PBE predicts that Ca$_2$TiSnO$_6$ in I4/m, #87 (remark: doubtful: the cell and its end members may not have kept one structure) has a mixing enthalpy with respect to I4/mcm CaTiO$_3$ and I4/mcm CaSnO$_3$ of 6.153 meV per atom.